Calculated properties

* a-InGaZnO4 at a low density of 4.75 g/cm³, O atom (bonded to 1 Ga and 2 Zn; 2.83 Å from the defect) at interstitial H (charge -1; as a hydroxyl; nearest metals Zn at 2.5 Å, Zn at 2.5 Å, Zn at 3.2 Å, Ga at 3.6 Å and In at 3.6 Å): LAK on r2SCAN geometries (remark: such values missed their lab check; a learned potential made the glass; metals trap two of the electrons, and in HSE06 such forms are almost never as stable as charge +1) quadrupole coupling C_Q of ¹⁷O -4.30 MHz